transition-state theory with Eckart tunneling on r2SCAN-D4//ωB97X-D3(BJ) gives WCl5I + HI → WCl4I2 + HCl (gas-phase protonolysis) (remark: the same calculation in ωB97M-V missed its lab check on rates) a log10(k∞/cm³ molecule⁻¹ s⁻¹) at 100 °C of -31.1, a log10(k∞/cm³ molecule⁻¹ s⁻¹) at 200 °C of -27.3, a log10(k∞/cm³ molecule⁻¹ s⁻¹) at 300 °C of -24.8 and a log10(k∞/cm³ molecule⁻¹ s⁻¹) at 400 °C of -23.0.
transition-state theory with Eckart tunneling on PW6B95-D3(BJ)//ωB97X-D3(BJ) gives the bimolecular gas-phase exchange VCl4 + SiH(CH3)3 → VHCl3 + SiCl(CH3)3 (remark: not checked against measurements) a log10(k∞/cm³ molecule⁻¹ s⁻¹) at 100 °C of -24.6, a log10(k∞/cm³ molecule⁻¹ s⁻¹) at 200 °C of -22.4, a log10(k∞/cm³ molecule⁻¹ s⁻¹) at 300 °C of -21.0 and a log10(k∞/cm³ molecule⁻¹ s⁻¹) at 400 °C of -20.0.
transition-state theory with Eckart tunneling on PW6B95-D3(BJ)//ωB97X-D3(BJ) gives the gas-phase ligand exchange Cu(acac)2 + SiH(CH3)3 → CuH(acac) + Si(CH3)3(OC(CH3)(CHC(CH3)(O))) (acac: acetylacetonate) (remark: not checked against measurements) a log10(k∞/cm³ molecule⁻¹ s⁻¹) at 100 °C of -27.8, a log10(k∞/cm³ molecule⁻¹ s⁻¹) at 200 °C of -25.2, a log10(k∞/cm³ molecule⁻¹ s⁻¹) at 300 °C of -23.5 and a log10(k∞/cm³ molecule⁻¹ s⁻¹) at 400 °C of -22.2.
transition-state theory with Eckart tunneling on ωB97M-V//ωB97X-D3(BJ) predicts that the homogeneous gas reaction SiCl(CH3)3 + OH → SiCl(CH2)(CH3)2 + H2O (abstraction route) has a log10(k∞/cm³ molecule⁻¹ s⁻¹) at 100 °C of -12.9, a log10(k∞/cm³ molecule⁻¹ s⁻¹) at 200 °C of -12.8, a log10(k∞/cm³ molecule⁻¹ s⁻¹) at 300 °C of -12.7 and a log10(k∞/cm³ molecule⁻¹ s⁻¹) at 400 °C of -12.6.
transition-state theory with Eckart tunneling on PW6B95-D3(BJ)//ωB97X-D3(BJ) gives the gas-phase protolysis Pt(CH3)(cod)F + HF → Pt(cod)F2 + CH4 (cod: 1,5-cyclooctadiene) (remark: the same calculation in ωB97M-V missed its lab check on rates) a log10(k∞/cm³ molecule⁻¹ s⁻¹) at 100 °C of -30.8, a log10(k∞/cm³ molecule⁻¹ s⁻¹) at 200 °C of -27.2, a log10(k∞/cm³ molecule⁻¹ s⁻¹) at 300 °C of -24.8 and a log10(k∞/cm³ molecule⁻¹ s⁻¹) at 400 °C of -23.1.
transition-state theory with Eckart tunneling on r2SCAN-D4//ωB97X-D3(BJ) predicts that the bimolecular gas-phase exchange RuHF4 + SiH4 → RuH2F3 + SiH3F (remark: not checked against measurements; needs a change of spin, so may be far slower) has a log₁₀ of the high-pressure limiting rate coefficient in cm³ molecule⁻¹ s⁻¹ for the quartet channel at 100 °C of -18.2, a log₁₀ of the high-pressure limiting rate coefficient in cm³ molecule⁻¹ s⁻¹ for the quartet channel at 200 °C of -17.1, a log₁₀ of the high-pressure limiting rate coefficient in cm³ molecule⁻¹ s⁻¹ for the quartet channel at 300 °C of -16.3 and a log₁₀ of the high-pressure limiting rate coefficient in cm³ molecule⁻¹ s⁻¹ for the quartet channel at 400 °C of -15.7.
transition-state theory with Eckart tunneling on PW6B95-D3(BJ)//ωB97X-D3(BJ) gives the bimolecular gas-phase exchange MoI4 + BCl3 → MoClI3 + BCl2I (remark: not checked against measurements) a log10(k∞/cm³ molecule⁻¹ s⁻¹) at 100 °C of -19.7, a log10(k∞/cm³ molecule⁻¹ s⁻¹) at 200 °C of -18.5, a log10(k∞/cm³ molecule⁻¹ s⁻¹) at 300 °C of -17.8 and a log10(k∞/cm³ molecule⁻¹ s⁻¹) at 400 °C of -17.2.
transition-state theory with Eckart tunneling on PW6B95-D3(BJ)//ωB97X-D3(BJ) predicts that the bimolecular gas-phase exchange CoCl2 + SiH2Cl2 → CoHCl + SiHCl3 (remark: not checked against measurements) has a log10(k∞/cm³ molecule⁻¹ s⁻¹) at 100 °C of -19.9, a log10(k∞/cm³ molecule⁻¹ s⁻¹) at 200 °C of -18.6, a log10(k∞/cm³ molecule⁻¹ s⁻¹) at 300 °C of -17.7 and a log10(k∞/cm³ molecule⁻¹ s⁻¹) at 400 °C of -17.1.
transition-state theory with Eckart tunneling on r2SCAN-D4//ωB97X-D3(BJ) gives the gas-phase oxidative addition WCp2 + H2S → WHCp2(SH) (remark: the same calculation in ωB97M-V missed its lab check on rates; part of the path wasn't followed, so the barrier may be higher; needs a change of spin, so may be far slower; may be far slower at low pressure; a path in another spin may be far faster; strong spin-orbit coupling is left out) a common logarithm of the limiting high-pressure second-order rate constant in cm³/(molecule·s) at 100 °C via the triplet pathway of -14.6, a common logarithm of the limiting high-pressure second-order rate constant in cm³/(molecule·s) at 200 °C via the triplet pathway of -14.2, a common logarithm of the limiting high-pressure second-order rate constant in cm³/(molecule·s) at 300 °C via the triplet pathway of -14.0 and a common logarithm of the limiting high-pressure second-order rate constant in cm³/(molecule·s) at 400 °C via the triplet pathway of -13.7.
transition-state theory with Eckart tunneling on PW6B95-D3(BJ)//ωB97X-D3(BJ) predicts that the gas-phase ligand exchange Co(EtCp)2 + AlH3 → CoH(EtCp) + AlH2(EtCp) (remark: not checked against measurements; needs a change of spin, so may be far slower; another path, which needs no crossing of spins, may set the rate; overstated, as the saddle lies below the reactants) has a log₁₀ of the high-pressure limiting rate coefficient in cm³ molecule⁻¹ s⁻¹ for the quartet channel at 100 °C of -16.6, a log₁₀ of the high-pressure limiting rate coefficient in cm³ molecule⁻¹ s⁻¹ for the quartet channel at 200 °C of -14.2, a log₁₀ of the high-pressure limiting rate coefficient in cm³ molecule⁻¹ s⁻¹ for the quartet channel at 300 °C of -12.9 and a log₁₀ of the high-pressure limiting rate coefficient in cm³ molecule⁻¹ s⁻¹ for the quartet channel at 400 °C of -12.5.
transition-state theory with Eckart tunneling on PBE0-D3(BJ)//ωB97X-D3(BJ) predicts that the gas-phase protolysis PtH(CH3)(cod) + H2 → PtH2(cod) + CH4 (cod: 1,5-cyclooctadiene) (remark: the same calculation in ωB97M-V missed its lab check on rates) has a log10(k∞/cm³ molecule⁻¹ s⁻¹) at 100 °C of -25.6, a log10(k∞/cm³ molecule⁻¹ s⁻¹) at 200 °C of -22.9, a log10(k∞/cm³ molecule⁻¹ s⁻¹) at 300 °C of -21.1 and a log10(k∞/cm³ molecule⁻¹ s⁻¹) at 400 °C of -19.8.
transition-state theory with Eckart tunneling on r2SCAN-D4//ωB97X-D3(BJ) gives the gas-phase protolysis Pt(CH3)3Cp + CH3C(O)OH → Pt(CH3C(O)O)(CH3)2Cp + CH4 (remark: the same calculation in ωB97M-V missed its lab check on rates) a log10(k∞/cm³ molecule⁻¹ s⁻¹) at 100 °C of -28.2, a log10(k∞/cm³ molecule⁻¹ s⁻¹) at 200 °C of -25.7, a log10(k∞/cm³ molecule⁻¹ s⁻¹) at 300 °C of -24.0 and a log10(k∞/cm³ molecule⁻¹ s⁻¹) at 400 °C of -22.7.
transition-state theory with Eckart tunneling on PBE0-D3(BJ)//ωB97X-D3(BJ) gives Ti(NH2)I3 + NH3 → Ti(NH2)2I2 + HI (gas-phase protonolysis) (remark: the same calculation in ωB97M-V missed its lab check on rates) a log10(k∞/cm³ molecule⁻¹ s⁻¹) at 100 °C of -19.9, a log10(k∞/cm³ molecule⁻¹ s⁻¹) at 200 °C of -18.6, a log10(k∞/cm³ molecule⁻¹ s⁻¹) at 300 °C of -17.7 and a log10(k∞/cm³ molecule⁻¹ s⁻¹) at 400 °C of -17.0.
transition-state theory with Eckart tunneling on PBE0-D3(BJ)//ωB97X-D3(BJ) predicts that the gas-phase abstraction Pt(CH3)3Cp + O → Pt(CH2)(CH3)2Cp + OH (remark: not checked against measurements) has a log10(k∞/cm³ molecule⁻¹ s⁻¹) at 100 °C of -10.1, a log10(k∞/cm³ molecule⁻¹ s⁻¹) at 200 °C of -10.5, a log10(k∞/cm³ molecule⁻¹ s⁻¹) at 300 °C of -10.7 and a log10(k∞/cm³ molecule⁻¹ s⁻¹) at 400 °C of -10.9.
transition-state theory with Eckart tunneling on CCSD(T)//ωB97X-D3(BJ) predicts that GeH4 + CH3CH(CH3)OH → GeH3OCH(CH3)2 + H2 (gas-phase protonolysis) (remark: the same calculation in ωB97M-V missed its lab check on rates; its basis overbinds saddles with such heavy atoms, so the barrier is probably too low) has a log10(k∞/cm³ molecule⁻¹ s⁻¹) at 100 °C of -38.8, a log10(k∞/cm³ molecule⁻¹ s⁻¹) at 200 °C of -33.5, a log10(k∞/cm³ molecule⁻¹ s⁻¹) at 300 °C of -30.0 and a log10(k∞/cm³ molecule⁻¹ s⁻¹) at 400 °C of -27.5.
transition-state theory with Eckart tunneling on PBE0-D3(BJ)//ωB97X-D3(BJ) predicts that the gas-phase protolysis TaH3Cp2 + CH3OH → TaH3(CH3O)Cp + CpH (remark: the same calculation in ωB97M-V missed its lab check on rates) has a log10(k∞/cm³ molecule⁻¹ s⁻¹) at 100 °C of -32.3, a log10(k∞/cm³ molecule⁻¹ s⁻¹) at 200 °C of -28.4, a log10(k∞/cm³ molecule⁻¹ s⁻¹) at 300 °C of -25.8 and a log10(k∞/cm³ molecule⁻¹ s⁻¹) at 400 °C of -24.0.
transition-state theory with Eckart tunneling on PBE0-D3(BJ)//ωB97X-D3(BJ) predicts that the gas-phase abstraction Ru(p-cymene)(trimethylenemethane) + CH3 → Ru(cyclo[C(CH(CH3)2)CHCHC(CH2)CHCH])(trimethylenemethane) + CH4 (cymene: p-cymene, tmm: trimethylenemethane) (remark: not checked against measurements) has a log10(k∞/cm³ molecule⁻¹ s⁻¹) at 100 °C of -17.6, a log10(k∞/cm³ molecule⁻¹ s⁻¹) at 200 °C of -16.9, a log10(k∞/cm³ molecule⁻¹ s⁻¹) at 300 °C of -16.4 and a log10(k∞/cm³ molecule⁻¹ s⁻¹) at 400 °C of -16.0.
transition-state theory with Eckart tunneling on CCSD(T)//ωB97X-D3(BJ) gives the gas-phase protolysis GeCl4 + PH3 → GeCl3PH2 + HCl (remark: the same calculation in ωB97M-V missed its lab check on rates; its basis overbinds saddles with such heavy atoms, so the barrier is probably too low) a log10(k∞/cm³ molecule⁻¹ s⁻¹) at 100 °C of -34.6, a log10(k∞/cm³ molecule⁻¹ s⁻¹) at 200 °C of -30.0, a log10(k∞/cm³ molecule⁻¹ s⁻¹) at 300 °C of -27.0 and a log10(k∞/cm³ molecule⁻¹ s⁻¹) at 400 °C of -24.8.
transition-state theory with Eckart tunneling on ωB97M-V//ωB97X-D3(BJ) predicts that W(CH3O)F5 + CH3OH → W(CH3O)2F4 + HF (gas-phase protonolysis) (remark: this method missed its lab check on rates) has a log10(k∞/cm³ molecule⁻¹ s⁻¹) at 100 °C of -23.1, a log10(k∞/cm³ molecule⁻¹ s⁻¹) at 200 °C of -21.4, a log10(k∞/cm³ molecule⁻¹ s⁻¹) at 300 °C of -20.4 and a log10(k∞/cm³ molecule⁻¹ s⁻¹) at 400 °C of -19.6.
transition-state theory with Eckart tunneling on r2SCAN-D4//ωB97X-D3(BJ) predicts that the gas-phase oxidative-addition pathway from Mo(CH2CHCHCH2)2 + CH4 to MoH(CH2CHCHCH2)2(CH3) (remark: the same calculation in ωB97M-V missed its lab check on rates; one step's saddle wasn't found in DFT; needs a change of spin, so may be far slower; another path, which needs no crossing of spins, may set the rate; may be far slower at low pressure) has a decadic logarithm of the infinite-pressure rate coefficient in cm³ s⁻¹ molecule⁻¹ for the singlet route at 100 °C of -16.6, a decadic logarithm of the infinite-pressure rate coefficient in cm³ s⁻¹ molecule⁻¹ for the singlet route at 200 °C of -16.1, a decadic logarithm of the infinite-pressure rate coefficient in cm³ s⁻¹ molecule⁻¹ for the singlet route at 300 °C of -15.7 and a decadic logarithm of the infinite-pressure rate coefficient in cm³ s⁻¹ molecule⁻¹ for the singlet route at 400 °C of -15.4.
transition-state theory with Eckart tunneling on PBE0-D3(BJ)//ωB97X-D3(BJ) predicts that the gas-phase silylation SiF4 + Si2Cl6 → SiCl3SiF3 + SiCl3F (remark: not checked against measurements) has a log10(k∞/cm³ molecule⁻¹ s⁻¹) at 100 °C of -56.4, a log10(k∞/cm³ molecule⁻¹ s⁻¹) at 200 °C of -47.5, a log10(k∞/cm³ molecule⁻¹ s⁻¹) at 300 °C of -41.7 and a log10(k∞/cm³ molecule⁻¹ s⁻¹) at 400 °C of -37.6.
transition-state theory with Eckart tunneling on ωB97M-V//ωB97X-D3(BJ) gives the bimolecular gas-phase exchange ReF6 + SiH(CH3)3 → ReHF5 + SiF(CH3)3 (remark: not checked against measurements; part of the path wasn't followed, so the barrier may be higher; strong spin-orbit coupling is left out) a log10(k∞/cm³ molecule⁻¹ s⁻¹) at 100 °C of -20.0, a log10(k∞/cm³ molecule⁻¹ s⁻¹) at 200 °C of -18.9, a log10(k∞/cm³ molecule⁻¹ s⁻¹) at 300 °C of -18.1 and a log10(k∞/cm³ molecule⁻¹ s⁻¹) at 400 °C of -17.6.
transition-state theory with Eckart tunneling on PBE0-D3(BJ)//ωB97X-D3(BJ) gives the gas-phase abstraction Mo((CH3)3CN)2Cl2 + OH → Mo(CH3C(CH2)(CH3)N)((CH3)3CN)Cl2 + H2O (remark: not checked against measurements) a log10(k∞/cm³ molecule⁻¹ s⁻¹) at 100 °C of -10.8, a log10(k∞/cm³ molecule⁻¹ s⁻¹) at 200 °C of -11.3, a log10(k∞/cm³ molecule⁻¹ s⁻¹) at 300 °C of -11.6 and a log10(k∞/cm³ molecule⁻¹ s⁻¹) at 400 °C of -11.7.
transition-state theory with Eckart tunneling on PBE0-D3(BJ)//ωB97X-D3(BJ) gives the gas-phase ligand exchange Ru(CH2CHCH2)2(cod) + SiH3N(CH3)2 → Ru(CH2CHCH2)(N(CH3)2)(cod) + SiH3CH2CHCH2 (cod: 1,5-cyclooctadiene) (remark: not checked against measurements; part of the path wasn't followed, so the barrier may be higher) a log10(k∞/cm³ molecule⁻¹ s⁻¹) at 100 °C of -42.7, a log10(k∞/cm³ molecule⁻¹ s⁻¹) at 200 °C of -37.2, a log10(k∞/cm³ molecule⁻¹ s⁻¹) at 300 °C of -33.6 and a log10(k∞/cm³ molecule⁻¹ s⁻¹) at 400 °C of -31.1.
transition-state theory with Eckart tunneling on r2SCAN-D4//ωB97X-D3(BJ) gives the gas-phase oxidative addition NbCp(CO)3 + SiH2Cl2 → NbH(SiHCl2)Cp(CO)3 (remark: the same calculation in ωB97M-V missed its lab check on rates; in ωB97M-V at 300 °C it's limited by collisions, so only an upper bound; overstated, as the saddle lies below the reactants; may be far slower at low pressure) a log10(k∞/cm³ molecule⁻¹ s⁻¹) at 100 °C of -9.6, a log10(k∞/cm³ molecule⁻¹ s⁻¹) at 200 °C of -9.5, a log10(k∞/cm³ molecule⁻¹ s⁻¹) at 300 °C of -9.5 and a log10(k∞/cm³ molecule⁻¹ s⁻¹) at 400 °C of -9.5.
transition-state theory with Eckart tunneling on PBE0-D3(BJ)//ωB97X-D3(BJ) predicts that the gas-phase protolysis Rh(CH2CHCH2)3 + HBr → Rh(CH2CHCH2)2Br + CH3CHCH2 (remark: the same calculation in ωB97M-V missed its lab check on rates) has a log10(k∞/cm³ molecule⁻¹ s⁻¹) at 100 °C of -15.2, a log10(k∞/cm³ molecule⁻¹ s⁻¹) at 200 °C of -15.0, a log10(k∞/cm³ molecule⁻¹ s⁻¹) at 300 °C of -14.8 and a log10(k∞/cm³ molecule⁻¹ s⁻¹) at 400 °C of -14.6.
transition-state theory with Eckart tunneling on ωB97M-V//ωB97X-D3(BJ) predicts that the gas-phase protolysis NbCp(CO)4 + HCOOH → Nb(HCOO)(CO)4 + CpH (remark: this method missed its lab check on rates) has a log10(k∞/cm³ molecule⁻¹ s⁻¹) at 100 °C of -36.7, a log10(k∞/cm³ molecule⁻¹ s⁻¹) at 200 °C of -32.3, a log10(k∞/cm³ molecule⁻¹ s⁻¹) at 300 °C of -29.3 and a log10(k∞/cm³ molecule⁻¹ s⁻¹) at 400 °C of -27.1.
transition-state theory with Eckart tunneling on CCSD(T)//ωB97X-D3(BJ) predicts that the gas-phase protolysis Ti(CH3O)2Cl2 + CH3OH → Ti(CH3O)3Cl + HCl (remark: the same calculation in ωB97M-V missed its lab check on rates; its basis overbinds saddles with such heavy atoms, so the barrier is probably too low) has a log10(k∞/cm³ molecule⁻¹ s⁻¹) at 100 °C of -16.2, a log10(k∞/cm³ molecule⁻¹ s⁻¹) at 200 °C of -15.9, a log10(k∞/cm³ molecule⁻¹ s⁻¹) at 300 °C of -15.6 and a log10(k∞/cm³ molecule⁻¹ s⁻¹) at 400 °C of -15.4.
transition-state theory with Eckart tunneling on ωB97M-V//ωB97X-D3(BJ) predicts that the gas-phase abstraction Ni(EtCp)2 + CH3 → Ni(cyclo[C(CH2CH2)CHCHCHCH])(EtCp) + CH4 (remark: not checked against measurements; spin-contaminated) has a log10(k∞/cm³ molecule⁻¹ s⁻¹) at 100 °C of -20.6, a log10(k∞/cm³ molecule⁻¹ s⁻¹) at 200 °C of -19.3, a log10(k∞/cm³ molecule⁻¹ s⁻¹) at 300 °C of -18.4 and a log10(k∞/cm³ molecule⁻¹ s⁻¹) at 400 °C of -17.7.
transition-state theory with Eckart tunneling on r2SCAN-D4//ωB97X-D3(BJ) gives the gas-phase ligand exchange SiF4 + SiH(CH3)3 → SiHF3 + SiF(CH3)3 (remark: not checked against measurements) a log10(k∞/cm³ molecule⁻¹ s⁻¹) at 100 °C of -33.3, a log10(k∞/cm³ molecule⁻¹ s⁻¹) at 200 °C of -29.2, a log10(k∞/cm³ molecule⁻¹ s⁻¹) at 300 °C of -26.5 and a log10(k∞/cm³ molecule⁻¹ s⁻¹) at 400 °C of -24.6.
transition-state theory with Eckart tunneling on ωB97M-V//ωB97X-D3(BJ) predicts that Ta(NH2)Br4 + NH3 → Ta(NH2)2Br3 + HBr (gas-phase protonolysis) (remark: this method missed its lab check on rates) has a log10(k∞/cm³ molecule⁻¹ s⁻¹) at 100 °C of -18.2, a log10(k∞/cm³ molecule⁻¹ s⁻¹) at 200 °C of -17.3, a log10(k∞/cm³ molecule⁻¹ s⁻¹) at 300 °C of -16.6 and a log10(k∞/cm³ molecule⁻¹ s⁻¹) at 400 °C of -16.1.
transition-state theory with Eckart tunneling on ωB97M-V//ωB97X-D3(BJ) gives the gas-phase abstraction Nb(CH3)3Cl2 + CH3 → Nb(CH3)3Cl + CH3Cl (remark: not checked against measurements) a log10(k∞/cm³ molecule⁻¹ s⁻¹) at 100 °C of -22.1, a log10(k∞/cm³ molecule⁻¹ s⁻¹) at 200 °C of -20.0, a log10(k∞/cm³ molecule⁻¹ s⁻¹) at 300 °C of -18.7 and a log10(k∞/cm³ molecule⁻¹ s⁻¹) at 400 °C of -17.7.